HSE06 on r2SCAN geometries run on InGaZnO₄ in the amorphous state, O atom (bonded to 1 Ga and 3 Zn; 3.23 Å from the defect) at an O vacancy holding one H (charge +1; as H on metal; the missing O was bonded to 2 In, 1 Ga and 1 Zn; nearest metals In at 2.0 Å, Zn at 2.1 Å, Ga at 2.2 Å, In at 2.8 Å and Zn at 3.2 Å) (remark: such values missed their lab check; a learned potential made the glass) finished: ¹⁷O quadrupole coupling constant (C_Q) = 4.70 MHz